Computed values

According to r2SCAN, Ce2 H2 Sn1 (I4/mmm) has a lightness (L*) of 74, an a* coordinate in CIELAB color space of -2, a yellowness (b*) of -2 and a CIE 1976 a,b chroma of 3. According to r2SCAN, Hf2 Ta1 Zn1 (P4/mmm) has a lightness (L*) of 77, an a* coordinate in CIELAB color space of -1, a yellowness (b*) of 2 and a CIE 1976 a,b chroma of 2. According to r2SCAN, Ba2 Ge4 Pd5 (Cmce) has a lightness (L*) of 72, an a* coordinate in CIELAB color space of 2, a yellowness (b*) of 6 and a CIE 1976 a,b chroma of 6. According to r2SCAN, LaGa2Al (C2/m) has a lightness (L*) of 79, an a* coordinate in CIELAB color space of 1, a yellowness (b*) of -1 and a CIE 1976 a,b chroma of 1. At the r2SCAN level, SrZn2Ga2 (I4/mmm) shows a lightness (L*) of 81, an a* coordinate in CIELAB color space of 3, a yellowness (b*) of 7 and a CIE 1976 a,b chroma of 8. According to r2SCAN, Ag2 Ca1 Ga6 (Immm) has a lightness (L*) of 83, an a* coordinate in CIELAB color space of -1, a yellowness (b*) of 1 and a CIE 1976 a,b chroma of 1. At the r2SCAN level, Hf2CoZn (P4/mmm) shows a lightness (L*) of 76, an a* coordinate in CIELAB color space of 3, a yellowness (b*) of 1 and a CIE 1976 a,b chroma of 3. At the r2SCAN level, Ga1 Ti2 Zr1 (P2/m) shows a lightness (L*) of 78, an a* coordinate in CIELAB color space of 0.00, a yellowness (b*) of 2 and a CIE 1976 a,b chroma of 2.